Calculated properties

At the r²SCAN level, Pd4Hf3As4 (Pm) shows a shear modulus G of 55 GPa and a modulus of elasticity of 146 GPa.